Simulation summary

1. LiNbN₂ [Pnma]: r²SCAN+rVV10 heat of formation -1.18 eV per atom